1. surface reaction BHCl_ads → BCl_ads + H_ads on single-crystal Rh(100): harmonic transition-state theory on r2SCAN+rVV10//rev-vdW-DF2 (remark: the same calculation in rev-vdW-DF2 missed its lab check on barriers; the saddle is mainly another motion than the bond's breaking) log10 of the forward rate constant in s⁻¹ at 200 °C 11.8, log10 of the forward rate constant in s⁻¹ at 300 °C 12.0, log10 of the forward rate constant in s⁻¹ at 400 °C 12.2, log10 of the reverse rate coefficient in s⁻¹ per surface site at 300 °C, for unit coverages of the reacting species 2.3
2. *Ru(CH2CHCHCH2)(CO)3 → *Ru(CH2CHCHCH)(CO)3 + *H on CH2CHCHCH2*-precovered Ru(0001), 1.9 CH2CHCHCH2* nm⁻², surface cell area 1.59 nm²: harmonic transition-state theory on optB88-vdW//rev-vdW-DF2 (remark: the same calculation in rev-vdW-DF2 missed its lab check on clean surfaces' barriers; a ligand is bound by another atom than usual; may be too fast, as any rise to the separated fragments isn't counted) log10 of the forward rate constant in s⁻¹ at 200 °C 10.5, log10 of the forward rate constant in s⁻¹ at 300 °C 11.0, log10 of the forward rate constant in s⁻¹ at 400 °C 11.3
3. HCOOH* → HCO* + OH* on CO/Mo(110) (CO precoverage = 7.1 nm⁻²), surface cell area 1.12 nm²: harmonic transition-state theory on RPBE//rev-vdW-DF2 log10 of the forward rate constant in s⁻¹ at 200 °C 11.5, log10 of the forward rate constant in s⁻¹ at 300 °C 11.9, log10 of the forward rate constant in s⁻¹ at 400 °C 12.1
4. reaction Ir(CH2CH)(C2H4)(acac)* → Ir(CH2CH)(acac)* + C2H4* on Ir(100), acac: acetylacetonate: harmonic transition-state theory on optB88-vdW//rev-vdW-DF2 (remark: the same calculation in rev-vdW-DF2 missed its lab check on barriers; DFT didn't follow the whole path) log10 of the forward rate constant in s⁻¹ at 200 °C 7.3, log10 of the forward rate constant in s⁻¹ at 300 °C 8.3, log10 of the forward rate constant in s⁻¹ at 400 °C 9.0, log10 of the reverse rate coefficient in s⁻¹ per surface site at 300 °C, for unit coverages of the reacting species 7.5